TlVHBr2 (Amm2) | r2SCAN+U+rVV10 | volume: 25 Å³/atom
CsAgBr2 (I-4m2) | r2SCAN+rVV10 | net magnetic moment: 0.0 μB/atom
Cu2 O2 Sr1 (I$\bar{4}$2d) | DFT (r2SCAN) | density: 4.75 g/cm³ | cohesive energy: 4.52 eV/atom; vs measured: Cu2 O2 Sr1 (I41/amd): density 5.51 g/cm³ (single crystal, direct density measurement)
B2 Co2 Hf1 Os1 (P6/mmm) | DFT (r2SCAN) | density: 12.86 g/cm³ | energy above competing phases: 67 meV/atom | cohesive energy: 6.52 eV/atom | states at Fermi level: 0.44 per eV per atom
Ag3 O4 V1 (P1) | hybrid DFT (HSE06) | computed band gap: 2.8 eV
As1 Ba1 F1 Zn1 (P4/nmm) | hybrid DFT (HSE06) | computed least direct gap: 1.00 eV
TiTaH (P4/nmm) | DFT (r2SCAN) | formation energy: -0.2 eV/atom
Bi1 O6 U1 Y1 (P3m1) | hybrid DFT (HSE06) | computed band gap: 3.0 eV
RbTlI2 (I41/amd) | hybrid DFT (HSE06) | computed band gap: 3.7 eV
ordered Ba$_{0.5}$Sr$_{0.5}$Be$_2$As$_2$ (P4/mmm) | DFT (r2SCAN) | formation energy: -0.8 eV/atom
2H-SnS2 (P-3m1) | the RPA on formation and cohesion (on PBEsol's orbitals) (remark: from white Sn) | formation energy by the RPA: -0.52 eV per atom; vs measured: formation enthalpy -153.6 kJ/mol (hexagonal, 298.15 K)
Be1 C1 O3 (P3$_1$21) | DD-RSH-CAM | computed excess of the least direct gap over the band gap by DD-RSH-CAM: 0.20 eV